Simulation summary

[a mean-field microkinetic model on r²SCAN+rVV10//rev-vdW-DF2 (worse than guessing on published processes)] thermally activated (plasma-free) ALD of TaSi₂ on TaSi₂(10-12) with Si termination, half-cycles in the order TaCl₅, SiH₃Cl, doses: 10 Pa for 2 s then 100 Pa for 10 s, with 5 s purges (remark: this model missed its lab check; some by-products' volatility is assumed; saturation is unsure, as dense layers rebuild the surface; no growth of TaSi2; that may be false, as this functional puts deposition too far uphill; not yet steady): net growth per cycle (GPC) of Si at 300 °C = 0.11 atoms/nm², net growth per cycle (GPC) of Ta at 300 °C = 0.057 atoms/nm²
[r²SCAN] N_i in a stack of amorphous SiO₂ between Ru(0001) electrodes at 1.1 excess O per square nanometre, 1.0 Å from the electrode's outer plane at interface 1, 10.5×10¹³ per cm² (remark: one site in one model): Bader charge transfer from defect to electrode, in electrons gained by the electrode = -0.91, length of the shortest bond formed by the N atom, with Ru = 1.9 Å, nitrogen Bader charge = -0.92 e
[r²SCAN with HSE06 band edges] cuprite Cu₂O, Bi_Cu, in the growth that favours it most, with chemical potentials relative to the elements of -0.94 eV for Bi and 0 eV for Cu (remark: not converged with the cell's size; not checked against measurements): charge-state +2 formation energy (E_F at the VB maximum) = 0.58 eV, charge-state +1 formation energy (E_F at the VB maximum) = 1.16 eV, charge-state 0 formation energy (E_F at the VB maximum) = 2.23 eV, charge-state -1 formation energy (E_F at the VB maximum) = 4.02 eV, charge-state -2 formation energy (E_F at the VB maximum) = 6.17 eV, energy of defect formation with the Fermi level at the gap centre = 2.18 eV
[r²SCAN molecular dynamics] Si(100)(2×1) with H–Si–Si–H dimers after replacement of H by F to a coverage of 3.4 × 10¹⁴ atoms/cm², recoil ejection of SiF from the surface, kick along the outward normal to the group SiF as a whole, which has 3 Si-Si bonds to the surface and whose Si lies 1.51 Å below the highest atom, 1.18 nm² cell at 0 K, one trajectory after a recoil of 8.689 eV: potential energy change at 101.8 fs = 6.68 eV, potential energy change at 128.8 fs = 6.85 eV, potential energy change at 160.3 fs = 6.86 eV
[HSE06 on r²SCAN geometries] amorphous InGaZnO_x (In/Ga/Zn molar ratio 1/1/4), Zn atom (bonded to 4 O; 3.53 Å from the defect) at interstitial H (charge +1; as a hydroxyl; nearest metals Zn at 2.5 Å, Zn at 2.5 Å, In at 2.6 Å, Zn at 2.7 Å and In at 2.7 Å) (remark: such values missed their lab check; a learned potential made the glass; includes a lasting rearrangement of the glass): ⁶⁷Zn quadrupolar coupling constant C_Q = 19.6 MHz
[transition-state theory on rev-vdW-DF2//r²SCAN+rVV10] amorphous SiO2 with 4.1 OH per nm², reaction O-H* + Mo(MeCp)(CO)2(NO) → O-Mo(CO)2(NO)* + MeCpH (Mo(MeCp)(CO)2(NO) = dicarbonyl(methylcyclopentadienyl)(nitrosyl)molybdenum), 1.45 nm² cell, gas at 10 Pa (remark: not checked against measurements; one patch of a glass that a learned potential made; the slab has a lower form): Arrhenius activation energy for product desorption into the gas phase at 250 °C = 0.78 eV, base-10 logarithm of the product desorption rate constant in s⁻¹ at 250 °C = 10.1
[GGA-PBEsol] Σ5 (310)[001] symmetric tilt coincidence-site-lattice boundary in CsCl-type NiAl with Zn occupying the Al site, one solute atom per 0.78 nm² (remark: not checked against measurements): free-surface minus interface segregation energy per solute atom (Rice-Wang, negative = embrittling), with the solute at its as-cleaved surface site = 0.20 eV
[rev-vdW-DF2] neighbouring pair of Se vacancies in one Se sublayer of free-standing monolayer 1T-HfSe₂ (remark: a shallow level, mostly set by the cell's size; depends on the cell's size; such values missed their lab check): transition level ε(+/0) measured from the VBM = 0.38 eV, donor ionization energy (+/0) = 0.19 eV, Fermi-level position of the +1/0 charge-state transition, with the vacuum level as zero = -5.32 eV